First-principles data

| Compound | Symmetry | Case | Method | Remark | Result |
|---|---|---|---|---|---|
| Sr5Al6 | P-6m2, No. 187 | La atom occupying a Sr lattice site (LaSr) (14-fold site), substituted fraction x = 1/20 | HISS | - | density of electronic states g(E) within roughly 0.4 eV on either side of the Fermi level 0.464 states/eV per atom |
| Ru2IrCo3 | Amm2 | In substituting for Ru (site 1 of 2), 1 in 12 | GGA-PBEsol | - | density of electronic states g(E) within roughly 0.4 eV on either side of the Fermi level 1.336 states/eV per atom; spin polarization near the Fermi level 2.21 %; net spin magnetic moment per cell 10.71 μB; largest atomic spin magnetic moment 0.745 μB |
| La2RuIrP2O2 | P-4m2 | neutral Ir vacancy, 32-atom cell | r²SCAN | - | density of electronic states g(E) within roughly 0.4 eV on either side of the Fermi level 0.160 states/eV per atom |
| Sc5Si2As | Fmmm, No. 69 | neutral As-site vacancy (VAs), 32-atom supercell | GGA-PBEsol | doubtful: it relaxed to a cell whose proportions differ from the given one's by over 8% | density of electronic states g(E) within roughly 0.4 eV on either side of the Fermi level 1.238 states/eV per atom |
| ZrTiPd2Cu2In2 | P-4m2 | - | GGA-PBEsol | - | density of electronic states g(E) within roughly 0.4 eV on either side of the Fermi level 0.462 states/eV per atom |
| Zr5TiN6 | P-3m1 | neutral Ti-on-Zr antisite (site 1 of 3), 36-atom cell | LDA | - | density of electronic states g(E) within roughly 0.4 eV on either side of the Fermi level 0.357 states/eV per atom |
| Sr2RuPt3Ge4 | P-4m2, No. 115 | - | HSE12 | - | density of electronic states g(E) within roughly 0.4 eV on either side of the Fermi level 0.300 states/eV per atom |
| Pd3AgSe6 | R3 | neutral Se-on-Pd antisite (site 2 of 3), 40-atom cell | r2SCAN-L | - | density of electronic states g(E) within roughly 0.4 eV on either side of the Fermi level 0.497 states/eV per atom |